{"compound": "SnSiO4", "space_group": "I41md", "system": "-0.5% uniaxial strain along [001]", "method": "GGA-PBE", "mean transverse strain [%]": 0.196}
{"compound": "rhombohedral As3 Ga2 In2 Sb1", "space_group": "R3m", "system": "-1.5% uniaxial deformation along [0001]", "method": "GGA-PBEsol", "mean transverse strain [%]": 0.389}
{"compound": "rhombohedral Fe1 Mn3 Si4", "space_group": "R3", "system": "-1% uniaxial deformation along [0001]", "method": "GGA-PBE", "mean transverse strain [%]": 0.235}
{"compound": "MgCd5S6", "space_group": "P31m", "system": "+1% uniaxial strain along [0001]", "method": "r²SCAN", "mean transverse strain [%]": -0.324}
{"compound": "trigonal Ga2 In6 S3 Se5", "space_group": "P3m1", "system": "+3% uniaxial deformation along [1-100]", "method": "PBE+D3(BJ)", "mean transverse strain [%]": -0.813}
{"compound": "chalcopyrite copper gallium telluride", "space_group": "I-42d", "system": "+1.5% uniaxial deformation along [001]", "method": "GGA-PBE", "mean transverse strain [%]": -0.510}
{"compound": "trigonal As2 Ga2 In1 P1", "space_group": "P3m1", "system": "+3% uniaxial deformation along [11-20]", "method": "GGA-PBE", "mean transverse strain [%]": -0.716}
{"compound": "high tridymite (silica)", "system": "-3% uniaxial deformation along [1-100]", "method": "GGA-PBEsol", "mean transverse strain [%]": 0.999}